First-principles data

r²SCAN+U gives CsFe2O4 [P-1, no. 2] an enthalpy of formation of -1.56 eV atom⁻¹.
DFT (r2SCAN) gives LiCuGa2 [Fm-3m, no. 225] an enthalpy of formation of -0.19 eV atom⁻¹.
r²SCAN+U predicts that NaLiMn2O5 [P-1] has an enthalpy of formation of -2.03 eV atom⁻¹.
DFT (r2SCAN) predicts that BiCuCl4 [I41/a, no. 88] has an enthalpy of formation of -0.95 eV atom⁻¹.
DFT-PBE gives KPrPdO3 [C2/m, no. 12] an enthalpy of formation of -1.90 eV atom⁻¹.
DFT (r2SCAN) predicts that CaBe2As2 [P-3m1] has an enthalpy of formation of -0.76 eV atom⁻¹.
r²SCAN+rVV10 gives ordered Cd0.75Zn0.25Se [I-42m, no. 121] an enthalpy of formation of -0.75 eV atom⁻¹.
DFT (r2SCAN) predicts that Mo9H11 [R-3m, no. 166] has an enthalpy of formation of 0.01 eV atom⁻¹.
DFT (r2SCAN) predicts that ordered K0.5Na0.5ReO4 [I-4, no. 82] has an enthalpy of formation of -2.01 eV atom⁻¹.
DFT (r2SCAN) predicts that EuAl(BO3)2 [R-3] has an enthalpy of formation of -2.98 eV atom⁻¹.
DFT (r2SCAN) predicts that Lu2Pt3Au3 [R-3m] has an enthalpy of formation of -0.86 eV atom⁻¹.
DFT (r2SCAN) predicts that ZnMoN2 [P63mc, no. 186] has an enthalpy of formation of -0.42 eV atom⁻¹.
DFT (LDA) gives ScNbN2 [P63/mmc] an enthalpy of formation of -2.06 eV atom⁻¹.
r²SCAN+U predicts that PbFeF5 [C2/c, no. 15] has an enthalpy of formation of -2.59 eV atom⁻¹.
DFT (r2SCAN) gives Ac3Bi2As [P-3m1, no. 164] an enthalpy of formation of -1.44 eV atom⁻¹.
hybrid DFT (HSE06) predicts that K2Ba2Te2O9 [P-3m1, no. 164] has an enthalpy of formation of -1.67 eV atom⁻¹.
r²SCAN+U+rVV10 gives molybdenum oxytetrachloride [I4, no. 79] (without spin polarization) an enthalpy of formation of -1.08 eV atom⁻¹. Experiment gives MoOCl4 (phase not stated) a formation enthalpy of -641.3 kJ/mol (298 K).
DFT (r2SCAN) predicts that ThRe2C3 [Cmmm, no. 65] has an enthalpy of formation of 0.20 eV atom⁻¹.
DFT (r2SCAN) gives CsRuO3 [P63/mmc, no. 194] an enthalpy of formation of -1.40 eV atom⁻¹.
DFT (r2SCAN) gives Zr3Ag [Pm-3n] an enthalpy of formation of -0.01 eV atom⁻¹.
r²SCAN+rVV10 gives Cs3AlCl6 [Fm-3m] an enthalpy of formation of -2.17 eV atom⁻¹.
DFT (r2SCAN) predicts that VMo3Ni2B4 [Pmm2] has an enthalpy of formation of -0.56 eV atom⁻¹.
r²SCAN+rVV10 predicts that LuCuGeSe4 [Imma] has an enthalpy of formation of -0.80 eV atom⁻¹.
r²SCAN+rVV10 gives Rb2Ti5O8N2 [Cm, no. 8] an enthalpy of formation of -2.81 eV atom⁻¹.